DFT results

[r2SCAN] tetragonal Li₂AuSn₂ in #141: cell parameter a = 4.582 Å, c = 19.78 Å, density = 7.171 g/cc, mean nearest-neighbour (NN) spacing = 2.728 Å, smallest interatomic separation = 2.713 Å
[r2SCAN] C15 TaCr₂: cell parameter a = 6.893 Å; vs expt.: a = 6.985 Å (C15)
[r2SCAN] orthorhombic InAl₃P₃As in #38, S_P (next to 3 Al and 1 In), 1-in-12 replacement: cell parameter a = 3.960 Å, cell parameter along the b axis = 8.036 Å, c = 11.19 Å, mean distance between the dopant and its 4 nearest neighbours = 2.490 Å, relative change in mean atomic volume = -0.343 %
[r2SCAN] galena (lead(II) sulfide), Ir_Pb, dopant: Ir, 6.25%: cell parameter a = 5.920 Å, mean distance between the dopant and its 6 nearest neighbours = 2.484 Å, relative change in mean atomic volume = -2.685 %